{"compound": "vapor-phase elimination of atomic H from AsH2(NiPr2) to give AsH(NiPr2)", "method": "r2SCAN-D4//ωB97X-D3(BJ)", "remark": "not checked against measurements", "BDE(0 K) [eV]": 2.63}
{"compound": "gas-phase dissociation YEt2(NH2) → YEt2 + NH2", "method": "CCSD(T)//ωB97X-D3(BJ)", "remark": "not checked against measurements", "BDE(0 K) [eV]": 4.32}
{"compound": "gas-phase dissociation CoCp(CO)(CNMe) → Co(CO)(CNMe) + Cp", "system": "CNMe: methyl isocyanide", "method": "r2SCAN-D4//ωB97X-D3(BJ)", "remark": "not checked against measurements", "BDE(0 K) [eV]": 3.53}
{"compound": "the gas-phase dissociation Mn(iPr-amd)2 → Mn(iPr-amd) + iPr-amd", "system": "iPr-amd: N,N'-diisopropylacetamidinato", "method": "ωB97M-V//ωB97X-D3(BJ)", "remark": "not checked against measurements", "BDE(0 K) [eV]": 4.20}
{"compound": "gas-phase dissociation GeEtCl3 → GeCl3 + C2H5", "method": "CCSD(T)//ωB97X-D3(BJ)", "remark": "not checked against measurements", "BDE(0 K) [eV]": 3.36}
{"compound": "gas-phase dissociation W(CO)4(NMe3) → W(CO)4 + NMe3", "method": "ωB97M-V//ωB97X-D3(BJ)", "remark": "not checked against measurements", "BDE(0 K) [eV]": 1.73}
{"compound": "gas-phase dissociation CoCp(CO)(py) → CoCp(py) + CO", "system": "py: pyridine", "method": "PBE0-D3(BJ)//ωB97X-D3(BJ)", "remark": "not checked against measurements; a ground state's spin is unsure", "BDE(0 K) [eV]": 1.22}
{"compound": "gas-phase dissociation PMe2(tBu) → PMe2 + tBu", "method": "CCSD(T)//ωB97X-D3(BJ)", "remark": "not checked against measurements", "BDE(0 K) [eV]": 2.88}